DFT results

HF adsorbed on Mo(110)-(2×1)-O with 0.5 ML O in threefold hollows, undissociated, 0.89 molecules/nm² by r²SCAN+rVV10 (remark: at best metastable, as a reacted form is lower in r2SCAN+rVV10) => shortest interfacial F-Mo bond, adsorbate F to substrate Mo 2.39 Å, shortest hydrogen bond donated by the adsorbate's F-H group, H···O distance 1.53 Å, largest change in fluorine-hydrogen bond length on adsorption 0.062 Å
MoF6 adsorbed on the (110) facet of tetragonal-phase MoSi2 terminated by molybdenum and silicon by rev-vdW-DF2 => nearest-neighbour F_ads–Mo_surf distance 2.18 Å, nearest-neighbour F_ads–Si_surf distance 1.84 Å, longest Mo–F bond in the adsorbed species 2.15 Å
F/α-MoO3(010) (bare surface), surface coverage 0.77 /nm² by r²SCAN+rVV10 => shortest interfacial F-Mo bond, adsorbate F to substrate Mo 1.98 Å